First-principles data

Ti8CN3 (C222) was studied in AM05 (remark: doubtful: it includes the strain energy of another functional's geometry), where its mixing energy relative to Ti2N and Ti2C in the I41/amd structure equals -6.864 meV atom⁻¹.